uncovered β-Ga2O3 (010) surface, ordered monolayer of the alcohol C4H10O (R-OH → RO* + H*, R = butyl, H* on a surface anion) / rev-vdW-DF2 (remark: this kind of calculation missed its lab check; at one density or more, includes a rearrangement of the surface) / packing density with the lowest energy per molecule (out of 1.46, 2.91 and 4.37) 1.46 molecules/nm²
adsorbate-free Ni(111) surface, ordered monolayer of the phosphonic acid C12H11O3P (R-PO(OH)2 → RPO3H* + ½ H2, R = biphenyl-4-yl) / optB88-vdW on rev-vdW-DF2 geometries (remark: this kind of calculation missed its lab check) / packing density with the lowest energy per molecule (out of 3.21, 3.85 and 4.81) 3.85 molecules/nm²